Simulation summary

| Formula | Symmetry | System | Theory | Result |
|---|---|---|---|---|
| RbSeO2F | P21/m | -0.8% biaxial strain in the (001) plane | HSE06 | distance from fluorine to the furthest atom in its first coordination sphere 1.862 Å; strain perpendicular to the (001) plane 0.468 % |
| Ag5PO4F2 | Amm2 | +3% axial strain in the [100] direction | HSE06 | distance from fluorine to the furthest atom in its first coordination sphere 2.657 Å; average transverse strain -1.366 % |